- Ga2Li2TeSe3 (#5): PBEsol, with HSE06's band energies momentum relaxation time of holes 27 fs, hole mobility from full matrix elements, along the best axis 120 cm²/(V s), holes' density-of-states mass on HSE06's bands 0.63 mₑ, size of the Seebeck coefficient with 10¹⁸ holes per cm³, by that model 390 μV/K, weighted hole mobility, the mobility times the density-of-states mass to the power 3/2 37 cm²/(V s), acoustic phonons' share of the holes' resistance, to the nearest 5% 5 %
- A-lanthanum sesquioxide, carriers: both: PBEsol, with HSE06's band energies momentum relaxation time of holes 5 fs, size of the Seebeck coefficient with 10¹⁸ holes per cm³, by that model 730 μV/K, holes' density-of-states mass on HSE06's bands 9.12 mₑ
- potassium magnesium hydride (#221): PBEsol, with HSE06's band energies momentum relaxation time of holes 78 fs, hole mobility from full matrix elements, along the best axis 200 cm²/(V s), holes' density-of-states mass on HSE06's bands 1.64 mₑ, weighted hole mobility, the mobility times the density-of-states mass to the power 3/2 410 cm²/(V s), acoustic phonons' share of the holes' resistance 20 %